amorphous InGaZnO4 quenched at 3 K/ps, O atom (neighbours Ga at 1.85 Å (which has 4 O), Ga at 1.88 Å (3 O), In at 2.37 Å (6 O), In at 2.62 Å (6 O); 3.55 Å from the defect) at an O vacancy holding one H (charge 0; as H on metal; the missing O was bonded to 3 Ga; nearest metals Ga at 1.7 Å, Ga at 1.9 Å, Ga at 2.2 Å, Ga at 3.0 Å and Zn at 3.4 Å)
functional: HSE06 on r2SCAN geometries
remark: a learned potential made the glass; this form is never the stable one in HSE06
s-projected atomic spin population (PAW sphere): 0.006 electrons
p-orbital spin population in the atom's PAW sphere: 0.057 electrons